DFT results

| Compound | System | Functional | Remark | (+2/+1) charge transition level above the VBM of GaAs [eV] |
|---|---|---|---|---|
| O-vacancy defect close to the HfO2-on-GaAs(001) interface (GaAs termination: Ga) | 0.4 Å into the amorphous HfO2 from interface 2, the lower cation-terminated (001) face of GaAs against HfO2, at a site bonded to 2 Ga + 1 Hf | r2SCAN | one site in one model; a metastable level in HSE06; a lower structure may be missing; the same calculation in HSE06 missed its lab check | 0.08 |